First-principles data

According to r2SCAN, Y4RhS3 (Cmmm, #65) has a zz component of the Rh electric-field-gradient tensor in its principal axis system of -3.79 ×10²¹ V/m² and an asymmetry parameter of the electric field gradient at Rh of 0.15.
At the r2SCAN+rVV10 level, LaInS2 (R3m, #160) shows a zz component of the La electric-field-gradient tensor in its principal axis system of 6.57 ×10²¹ V/m², an asymmetry parameter of the electric field gradient at La of 0.00, an unsigned quadrupole coupling constant (QCC) of La of 32.7 MHz, a highest-frequency La NQR line of 7.02 MHz, a zz component of the In electric-field-gradient tensor in its principal axis system of -3.51 ×10²¹ V/m² and an asymmetry parameter of the electric field gradient at In of 0.00.
At the r2SCAN level, Ca2AgAu4Ga3 (P-4m2) shows a crystal density of 9.52 g/cm3.
At the r2SCAN + spin-orbit coupling level, FrAs4O6At (P6/mmm, #191) shows a spin splitting of the valence band of 0.00 meV, a valence-band spin-splitting coefficient α of 0.00 eV Å, a spin splitting ΔCB of 0.00 meV and a spin-splitting parameter α of the conduction band of 0.00 eV Å.
According to r2SCAN+rVV10, Sr2LaGaO (P4/mmm) has a volume of 26 Å³ per atom.
According to r2SCAN, Sc3VRu4 (P4/mmm, #123) has a ⟨q_Bader⟩(Sc) of 1.48 e, a ⟨q_Bader⟩(V) of 1.14 e and a ⟨q_Bader⟩(Ru) of -1.39 e.
According to r2SCAN+rVV10, Zr3PTe3 (P21/m) has a bulk modulus B of 62 GPa.
At the r2SCAN+rVV10 level, AgAuGa2Te4 (I-4, #82) shows a Ga–Te nearest-neighbor distance of 2.63 Å, an Au–Te nearest-neighbor distance of 2.73 Å and an Ag–Te nearest-neighbor distance of 2.75 Å.
At the r2SCAN level, CuInBi (F-43m, #216) shows a modulus of elasticity in shear of 7.1 GPa, a Young modulus of 20.6 GPa, a lateral contraction ratio ν of 0.45, a crystal density of 9.06 g/cm3, a bulk modulus under hydrostatic loading of 65.4 GPa and a universal anisotropy of 14.
At the r2SCAN shifted to the HSE06 gap level, Na3H2Cl (P-3m1, #164) shows a RI at 589 nm (polarization ⊥ c) of 1.68 and a refractive index along the c axis at 589 nm of 1.66.
According to r2SCAN+U, BiVO(PO4) (P-1, #2) has an elastic constant C24 of 0.4 GPa, an elastic constant C25 of 6.1 GPa, an elastic constant C26 of -6.6 GPa, an elastic constant C34 of 2.9 GPa, an elastic constant C35 of -21.8 GPa and an elastic constant C36 of 11.6 GPa.
At the r2SCAN level, CaBeSi2O6 (C2/c) shows a Si 3p electron count per atom (filled states) of 0.9, a band center ε_3p − E_VBM of occupied Si states of -4.31 eV, an O 2p electron count per atom (filled states) of 5.2 and a band center ε_2p − E_VBM of occupied O states of -2.48 eV.
At the r2SCAN level, Pd2AgSn8 (C2/m, #12) shows a Pd 4d projected DOS at the Fermi level (states/eV per Pd atom) of 0.20, an Ag 4d projected DOS at the Fermi level (states/eV per Ag atom) of 0.046, a Sn 5s projected DOS at the Fermi level (states/eV per Sn atom) of 0.094 and a Sn 5p projected DOS at the Fermi level (states/eV per Sn atom) of 0.39.
According to r2SCAN, Zr4Ru3Zn (Pmmm, #47) has a Fermi-level density of states of 0.29 per eV per atom.
At the r2SCAN+rVV10 level, BaPdBi3 (Pmn21) shows an ε1 at 633 nm of -3.1 and an Im(ε) at 633 nm of 20.
At the r2SCAN level, Fe4B3 (C2/c) shows a magnetization of 1.66 T and an electron spin polarisation at εF of -25 %.
According to r2SCAN, Na2HI (P4/nmm, #129) has an unsigned quadrupole coupling constant (QCC) of I of 33.6 MHz and a highest-frequency I NQR line of 10.1 MHz.
At the r2SCAN level, ThFeAsN (P4/nmm, #129) shows a Fe spin moment magnitude (with SOC) of 2.89 μB.
At the HSE06 level, CsCmTe2 (R-3m) shows a theoretical min. direct gap of 2.08 eV and a bandgap calculated with spin–orbit coupling (SOC) of 1.71 eV.
According to r2SCAN, ScHfMo4 (F-43m, #216) has an ε1 at 633 nm of -2.8 and an Im(ε) at 633 nm of 39.
According to r2SCAN, HfMoNi6 (P-6m2, #187) has a modulus of elasticity in shear of 90.9 GPa, a Young modulus of 240 GPa, a lateral contraction ratio ν of 0.32, a crystal density of 10.8 g/cm3, a bulk modulus under hydrostatic loading of 225 GPa and a universal anisotropy of 0.24.
At the r2SCAN level, BaGa2GeO6 (C2/c, #15) shows a Ba 5p electron count per atom (filled states) of 5.9, a band center ε_5p − E_VBM of occupied Ba states of -10.00 eV, a Ga 4s electron count per atom (filled states) of 0.5, a band center ε_4s − E_VBM of occupied Ga states of -5.47 eV, a Ga 4p electron count per atom (filled states) of 0.8 and a band center ε_4p − E_VBM of occupied Ga states of -3.01 eV.
At the r2SCAN + spin-orbit coupling level, MnFeRhGa (P-4m2, #115) shows a MAE per unit volume of -1.07 MJ/m³, a magnetic anisotropy energy (MAE) of -0.18 meV per magnetic atom and a total spin magnetisation (μ₀M_spin) of 0.48 T.
At the r2SCAN level, Hf2Pt2Au (P4/mbm, #127) shows an interband contribution to ε2 at 0.5 eV of 66, an interband contribution to ε2 at 0.75 eV of 48, an interband contribution to ε2 at 1 eV of 34, an interband contribution to ε2 at 1.25 eV of 21, an interband contribution to ε2 at 1.5 eV of 18 and an interband contribution to ε2 at 2 eV of 12.